Calculated properties

We ran a mean-field microkinetic model on r2SCAN+rVV10//rev-vdW-DF2 (worse than guessing on published processes) on thermal atomic layer deposition of NiSi on the mixed Ni/Si-terminated (010) surface of NiSi, indexed with b < a < c, using alternating NiCl2(tmeda) and SiH2Cl2 pulses, NiCl2(tmeda) first (doses: 10 Pa for 2 s then 100 Pa for 10 s, with 5 s purges, tmeda: tetramethylethylenediamine) (remark: this model missed its lab check; growth from the precursor alone may be false; the model has no sink for the precursor's carbon, so any that stays limits growth; some by-products' volatility is assumed; the precursor may be bound too weakly, as this method favours another spin; saturation is unsure, as dense layers rebuild the surface; self-limited growth, off the film's composition; the amount may depend on the film's assumed reach) and found that its net Ni atom uptake per ALD cycle at 200 °C is 3.4 atoms/nm², its net Si atom uptake per ALD cycle at 200 °C is 6.7 atoms/nm², its net Ni atom uptake per ALD cycle at 300 °C is 7.1 atoms/nm², its net Si atom uptake per ALD cycle at 300 °C is 14 atoms/nm², its net Ni atom uptake per ALD cycle at 400 °C is 18 atoms/nm² and its net Si atom uptake per ALD cycle at 400 °C is 36 atoms/nm².
We ran PBEsol on HSE06 geometries on O on P's site next to O on P's site in zinc-blende InP in F-43m (charge +1, spin 1/2, about Cs symmetry, nucleus: P with 4 In at 2.55 to 2.62 Å, 2.62 Å from the atom with the most spin, mean of 2 alike) (remark: this charge is never the stable one; the isotropic part lacks core polarization; in a test radical the isotropic part was over 25% off the all-electron value) and found that its isotropic component of the phosphorus-31 hyperfine tensor is 127 MHz and its b(³¹P) (A∥ = a + 2b) is 33.5 MHz.
When silicon native-oxide cluster Si(OSiH3)(SiH3)2-H: Si-H cleavage by aqueous OH⁻ with N(CH3)4⁺ (explicit solvation by 3 extra waters, 1 molar etchant in preassociated form, associative channel) is calculated with ωB97M-V/SMD//B3LYP-D4 (remark: this method missed its lab check; no saddle was found, so a constrained structure stands in for it), the ΔG(isolated reactants → transition state 2) for cleavage of the Si–H bond at 25 °C is 33.4 kJ/mol.
When a Si vacancy near the interface of SiO2 on 4H-SiC(11-20) (0.7 Å into the 4H-SiC from interface 1, at a site bonded to 3 C + 1 O) is calculated with HSE06 (remark: one site in one model; this method missed its lab check), the isotropic C-13 hyperfine parameter of the atom with the largest spin population, charge -3 is 100.6 MHz.
We ran PBEsol on the band of the Si-O stretch of O bonded to Ru and Si (one mode per cell) at the reacting site before the step O-Ru(C5H5)* + H2O + H2O → O-Ru(OH)* + CpH + H2O (earlier: RuCp2 binds at O-H and loses Cp as CpH) on hydroxylated (101) face of α-cristobalite SiO2 with 4.9 OH nm⁻² present as single silanols (cell covering 1.6 square nanometres) (remark: such values missed their lab check in r2SCAN+rVV10) and found that its harmonic frequency ω is 990 cm^-1.
When C on O's site with added H near the interface of amorphous Al2O3 on β-Ga2O3(-201) (interface 1, 3.4 Å deep in β-Ga2O3) is calculated with HSE06 (remark: one site in one model; not checked against measurements), the binding energy E_b referenced to an isolated H atom, positive for a bound state, with the defect charge unchanged at +2 is 2.71 eV, the binding energy E_b referenced to an isolated H atom, positive for a bound state, with the defect charge unchanged at +1 is 3.61 eV, the binding energy E_b referenced to an isolated H atom, positive for a bound state, with the defect charge unchanged at 0 is 3.93 eV, the binding energy E_b referenced to an isolated H atom, positive for a bound state, with the defect charge unchanged at -1 is 4.13 eV and the binding energy (positive if bound) relative to a free H atom (Fermi level at the CBM of β-Ga2O3) is 3.91 eV.
When the reactant complex of the gas-phase ligand exchange TaHI4 + AlH3 → TaH2I3 + AlH2I (singlet) is calculated with ωB97X-D3(BJ), the Ta–I separation for the bond that undergoes scission in the reaction is 2.64 angstrom, the Ta-I MBO (bond broken on reaction) is 1.29, the Al–H separation for the bond that undergoes scission in the reaction is 1.72 angstrom, the Al-H MBO (bond broken on reaction) is 0.40, the Ta-H bond distance (bond that forms during the reaction) is 1.88 angstrom and the Ta-H Mayer bond order (bond formed by the reaction) is 0.50.
When the breaking of the Si–O bond by an aqueous OH⁻ ion in a Si(OSiH3)2(NH2)-OSiH3 cluster representing silicon oxynitride (3 extra explicit H2O, [etchant] = 1 M, associative pathway) is calculated with LC-ωPBE-D3(BJ)/SMD//B3LYP-D4 (remark: this method missed its lab check; probably overstates the barrier, as another protonated group would leave first), the Gibbs free energy barrier at 25 °C (largest rise from the reactants or any preceding minimum, including off-path minima) is 53.9 kJ/mol.
When the reaction Si-O + HBr → Si-Br + H-O of one molecule with one Si-O bond in vitreous HfSiO4 (search over bonds of this kind, lowest result) is calculated with r2SCAN on r2SCAN+rVV10 geometries (remark: the same calculation in r2SCAN+rVV10 missed its lab check on reaction energies; a learned potential made the glass; the search is unsure in glasses with a metal; the attacked bond doesn't fully break), the overall reaction energy from the free gas molecule and guest-free glass to the product (negative if downhill) is -0.08 eV.
When CH2CHNH2 adsorbed on the Co/Si termination of CoSi2(110) is calculated with detailed balance with unit sticking on rev-vdW-DF2 (remark: this method missed its lab check on binding energies), the lg(k_des/s⁻¹) at T = 200 °C is 2.9, the lg(k_des/s⁻¹) at T = 300 °C is 5.6 and the lg(k_des/s⁻¹) at T = 400 °C is 7.5.
We ran rev-vdW-DF2 on the band of the rock of CH3 bonded to C (mixed with the Hf-N stretch of N bonded to two C and Hf; rock of CH2 bonded to C and N; the lower in wavenumber of 2 such; one mode per cell) at the reacting site after the step Si-H* + Hf(NEt2)4 → Si-Hf(NEt2)3* + HNEt2 on 2×1-reconstructed (100) face of silicon with one hydrogen atom chemisorbed on every dimer atom (cell covering 1.2 square nanometres) (remark: the product may have lower forms) and found that its harmonic frequency ω is 579 cm^-1.
We ran r2SCAN on a Zn atom (bonded to 4 O; 3.74 Å from the defect) at an O vacancy holding one H (charge -1; as H on metal; the missing O was bonded to 1 In and 2 Zn; nearest metals Zn at 1.7 Å, Zn at 1.9 Å, In at 2.1 Å, Zn at 3.3 Å and Zn at 3.5 Å) in amorphous In-Zn oxide (In:Zn = 1:1) (remark: such values missed their lab check; a learned potential made the glass; it may ionize in a larger cell; metals trap two of the electrons, and in HSE06 such forms are almost never as stable as charge +1) and found that its zinc-67 quadrupolar coupling C_Q is 26.0 MHz and its EFG asymmetry parameter η is 0.81.